rev-vdW-DF2 run on monoclinic Cd₃Zn₃S₄Se₂ (100) surface [C2, #5], 6.0 Å film (remark: doubtful: it includes the strain energy of another functional's geometry) finished: E_surf = 0.50 J/m^2
GGA-PBEsol run on tetragonal gadolinium copper oxide GdCu₂O₄ [I4₁/a, #88], neutral Gd vacancy (VGd), 28-atom cell finished: electronic density of states near the Fermi level (within about 0.4 eV) = 0.345 states/eV per atom, spin polarization near the Fermi level = -2.98 %, M_tot per cell = 20.78 μB, maximum atom-resolved spin moment = 6.875 μB
HSE run on monoclinic TiSiNbGe₃ (100) surface [C2, #5], 8.6 Å film finished: vacuum work function = 4.35 eV
r²SCAN run on orthorhombic zirconium palladium silicide ZrPdSi [Pnma, #62], Nb substituting for Zr (NbZr), 1 in 8 finished: lattice parameter along the a axis = 6.600 Å, b = 3.887 Å, unit-cell edge length c = 7.589 Å, mean dopant-site bond length (CN = 15) = 3.033 Å, relative change in mean atomic volume = -1.138 %
r²SCAN+rVV10 run on orthorhombic Fe-Pt-Pd-Ni compound FePtPd₂Ni₁₂ [Pmm2, #25], neutral Ni vacancy (VNi) (site 5 of 8), 32-atom cell finished: electronic density of states near the Fermi level (within about 0.4 eV) = 1.119 states/eV per atom, spin polarization near the Fermi level = -73.33 %, maximum atom-resolved spin moment = 3.244 μB
vdW-DF2 run on rhombohedral V-Mo compound V₄Mo (0001) surface [R3̄m, #166], 8.7 Å film (remark: doubtful: it includes the strain energy of another functional's geometry) finished: E_surf = 2.78 J/m^2
WC run on Ti4SnC2Se [P-6m2] finished: electronic density of states near the Fermi level (within about 0.4 eV) = 0.437 states/eV per atom
PET-OMAD-S (machine-learned potential) run on La2YSb2 [P4/mbm] finished: mean atomic volume = 30.6 Å³ per atom
r²SCAN run on triclinic hafnium zirconium nitride HfZr₄N (110) surface [P1̄, #2], 3.7 Å film finished: vacuum work function = 3.43 eV
HSE run on orthorhombic cobalt vanadium oxide CoVO₄ (100) surface [Cmcm, #63], 8.1 Å film finished: electron affinity χ = 5.32 eV
HSE run on tetragonal ytterbium manganese selenide Yb₂MnSe₄ [I4₁/amd, #141], Cr substituting for Mn (CrMn), 1 in 4 (remark: 4f moments left out) finished: M_tot per cell = 19 μB, maximum atom-resolved spin moment = 4.443 μB
r²SCAN+D3(BJ) run on monoclinic VSnS₂Se₂ [Cm, #8] finished: electronic density of states near the Fermi level (within about 0.4 eV) = 0.418 states/eV per atom, spin polarization near the Fermi level = 64.00 %, maximum atom-resolved spin moment = 1.272 μB
GGA-PBEsol run on cubic Fe-W compound FeW₃ (110) surface [Fm3̄m, #225], 6.5 Å film finished: net magnetic moment μ = 0.40 μB/atom
PET-OMAD-S (machine-learned potential) run on monoclinic Ta₄MoRuC₂N₄ [Cm, #8] finished: bulk modulus B = 251 GPa
r²SCAN run on hexagonal Ta₃B₂As [P6₃/mmc, #194], neutral Ta interstitial (Taᵢ), 36-atom cell finished: largest displacement magnitude among host-lattice atoms = 0.374 Å
GGA-PBEsol run on tetragonal Ho-Pd-Zn compound Ho₂PdZn (110) surface [P4/mmm, #123], 5.0 Å film finished: average nearest-neighbor distance = 2.835 Å, slab thickness between the outermost nuclei = 2.627 Å, closest atom–atom distance = 2.807 Å
MS-PBEl run on cubic Cu₃AsS₄ [P4̄3m, #215], Mo substituting for Cu (MoCu), 1 in 12 (remark: doubtful: it includes the strain energy of another functional's geometry) finished: substitution energy = 0.08 eV
MACE-MPA-0 (machine-learned potential) run on monoclinic Mg-Au-Cu compound MgAu₃Cu [C2/c, #15], neutral Mg vacancy (VMg), 30-atom cell, from the pure elements finished: ΔEf = 1.77 eV
rVV10 run on triclinic PoI₄ (polonium tetraiodide) [P1̄, #2], Se substituting for I (SeI) (2-fold site), 1 in 24 finished: substitution energy = 1.59 eV
HSE run on Al3AsSb2 [P63mc], (10-10) surface, 11.0 Å film finished: average nearest-neighbor distance = 2.544 Å, slab thickness between the outermost nuclei = 9.354 Å, closest atom–atom distance = 2.352 Å
HSE run on tetragonal Sc-Ru-Zn compound Sc₂RuZn₄ [P4/nmm, #129] (remark: doubtful: it includes the strain energy of another functional's geometry) finished: heat of formation = -0.45 eV/atom
r²SCAN run on monoclinic Sr₂ScSbO₆ [C2/m, #12], Sn substituting for Sb (SnSb), 1 in 4 finished: lattice parameter along the a axis = 9.873 Å, b = 5.702 Å, unit-cell edge length c = 5.738 Å, mean dopant-site bond length (CN = 6) = 2.044 Å, relative change in mean atomic volume = 0.985 %
HISS run on hexagonal Sc-Cu-In compound ScCuIn (101̄0) surface [P6̄2m, #189], 12.7 Å film (remark: doubtful: it includes the strain energy of another functional's geometry) finished: E_surf = 1.55 J/m^2
LDA run on K3InBr4 [I4/mmm], (100) surface, 9.8 Å film (remark: doubtful: it includes the strain energy of another functional's geometry) finished: E_surf = 0.16 J/m^2
GGA-PBEsol run on barium tin copper selenide BaSnCuSe₃, (001) surface slab, about 9 Å thick (on the ordered crystal's own axes) finished: vacuum work function = 4.78 eV
HSE run on orthorhombic La-Ru-Zn compound La₅Ru₂Zn [Fmmm, #69], Hf substituting for La (HfLa) (3-fold site), 1 in 20 finished: electronic density of states near the Fermi level (within about 0.4 eV) = 0.761 states/eV per atom
GGA-PBEsol run on orthorhombic Pd-Al compound PdAl₂ [Pnma, #62], Ge substituting for Al (GeAl) (10-fold site), 1 in 16 finished: electronic density of states near the Fermi level (within about 0.4 eV) = 0.250 states/eV per atom
BEEF-vdW run on Nb4AlC2P [P-6m2], (11-20) surface, 7.9 Å film finished: vacuum work function = 3.97 eV
r²SCAN run on orthorhombic In₂AlN₂As (100) surface [Imm2, #44], 7.3 Å film finished: electron affinity χ = 4.32 eV
r²SCAN run on orthorhombic HfZrNb₃MoN₆ [Amm2, #38] finished: electronic density of states near the Fermi level (within about 0.4 eV) = 0.331 states/eV per atom, excess enthalpy over a mechanical mixture of Amm2 Hf₂Nb₃MoN₆ and Amm2 Zr₂Nb₃MoN₆ = 1.923 meV atom⁻¹
PET-OMAD-S (machine-learned potential) run on rhombohedral Rh-Cu compound Rh₃Cu₅ [R3̄m, #166], neutral Rh vacancy (VRh), 32-atom cell, Rh-rich finished: ΔEf = 1.33 eV
MACE-MPA-0 (machine-learned potential) run on orthorhombic Mg-Ru-In compound MgRuIn₂ [Cmcm, #63], Fe substituting for Ru (FeRu), 1 in 6 finished: substitution energy = 0.82 eV